Calculated properties

When IrAl (CsCl prototype), Σ3 (112)[1-10] symmetric tilt grain boundary, W on Ir site (lowest-energy site, one solute atom per 0.88 nm²) is calculated with r²SCAN, the shortest W-Al distance from the solute is 2.57 Å, the shortest W-Ir distance from the solute is 2.99 Å, the Bader charge of the W solute is -2.18 e, the Hirshfeld magnetic moment of the W solute is 0.00 μB and the Voronoi volume of the W solute is 14.3 Å³.

We ran RPBE on r2SCAN+rVV10 geometries on one Mn atom on free-standing graphene with a six-atom hole (one ring) (remark: the same calculation in r2SCAN+rVV10 missed its lab check) and found that its binding energy (at its deepest site, against the free atom, positive if bound) is 6.25 eV and its energy relative to an adatom on the pristine sheet (at its deepest site) is -6.49 eV.

When electron-impact ion-pair formation from gas-phase SnFBr3 giving SnFBr2⁺ and Br⁻ is calculated with CCSD(T)//ωB97X-D3(BJ) (remark: not checked against measurements), the thermochemical threshold energy at 0 K is 8.41 eV.

When adsorbed atomic Cl on 0.25 ML O(fcc)/Ir(111)-(2×2) (θ = 0.98 nm⁻²) is calculated with r2SCAN on r2SCAN+rVV10 geometries, the work function with the adsorbate is 6.03 eV.